crystal	symmetry	method	E_form [eV atom⁻¹]
Y6SiTe3S2	C2/m	DFT-PBEsol	-1.61
WMoSSe3	P21/m	r2SCAN+D3(BJ)	-0.77